According to ωB97M-V/C-PCM//B3LYP-D4, the aqueous cleavage of the Si-N bond of Si(OSi(OH)3)(OH)2-NHSiH3 (a cluster model of nitride with silica on it) by two HF (associative reaction path, 1 M etchant as a preformed complex, 3 added explicit waters) (remark: this method missed its lab check; the change with temperature is unreliable; ωB97M-V's Si-N barriers are far below those from measured etch rates) has a log10 of the Eyring rate per bond in s⁻¹ (80 °C, 1 mol/L of preassociated etchant) of 6.6.
According to r2SCAN-D4/SMD//B3LYP-D4, the MoO2(OH)-OMoO2OH + 2 HF reaction (aqueous, Mo-O cleavage, MoO3 cluster model) (3 extra explicit H2O, [preassociated etchant] = 1 M, via initial coordination of the entering group to the metal) (remark: this method missed its lab check; the change with temperature is unreliable; a lower path may exist; the metal has fewer neighbors than in many solids, so may react far more easily than its film; the metal may hold too few waters; ωB97M-V's barriers on metals are below measured ones; forms with a further bridge, which can be much lower, were left out) has a log10 of the Eyring rate per bond in s⁻¹ (80 °C, 1 mol/L of preassociated etchant) of 8.6.
According to LC-ωPBE-D3(BJ)/SMD//B3LYP-D4, the aqueous cleavage of the Si-O bond of Si(OSiH3)F2-OSiH3 (a cluster model of SiO2) by H3PO4 (no further explicit waters, etchant at 1 mol/L, associative path) (remark: this method missed its lab check; the change with temperature is unreliable) has a log10 of the Eyring rate per bond in s⁻¹ (80 °C, 1 mol/L of etchant) of 2.8 and a log10 of the Eyring rate per bond in s⁻¹ (160 °C, 1 mol/L of etchant) of 2.8.
According to LC-ωPBE-D3(BJ)/SMD//B3LYP-D4, OH⁻ attack on a Si(GeH3)(OH)2-GeH3 cluster representing SiGe with Si–Ge bond rupture in aqueous medium (4 additional explicit water molecules, 1 M etchant, associative mechanism) (remark: this method missed its lab check; the change with temperature is unreliable; ωB97M-V's barriers for Ge and SiGe are far above those from measured etch rates) has a log10 of the Eyring rate per bond in s⁻¹ (80 °C, 1 mol/L of etchant) of 3.6.